Calculated properties

ωB97X-V run on saddle point for the gas-phase RuCl2(CO)3 + Al(CH3)3 → Ru(CH3)Cl(CO)3 + Al(CH3)2Cl ligand-exchange reaction, singlet PES, step 2/2 finished: r_Ru–Cl (bond cleaved in the reaction) = 3.55 Å, Ru-Cl Mayer bond order (bond broken by the reaction) = 0.05, r_Al–C (bond cleaved in the reaction) = 2.86 Å, Al-C Mayer bond order (bond broken by the reaction) = 0.14, Ru–C distance (bond formed in the reaction) = 2.11 Å, Mayer bond order for the ruthenium–carbon bond established in the course of the reaction = 0.99